crystal  symmetry  method  result
NbCr2Pt8  Immm  DFT-r2SCAN  states at the Fermi level 0.43 per eV per atom
Ag7Zn3  C2/m  DFT-r2SCAN  colour CIELAB (L*) 92; colour CIELAB (a*) 5; colour CIELAB (b*) 11; colour CIELAB (C*) 12
cubic CoHfNiZn  F4̄3m, #216  DFT-r2SCAN  mean Bader charge (Hf) 1.51 e; mean Bader charge (Co) -0.61 e; mean Bader charge (Ni) -0.84 e; mean Bader charge (Zn) -0.06 e
LaPt2Sn2  P21/m  DFT-r2SCAN  shear modulus 22.6 GPa; Young's modulus 63.6 GPa; Poisson ratio 0.41; density 11.2 g/cm³; hydrostatic bulk modulus 116 GPa; universal anisotropy index 3.3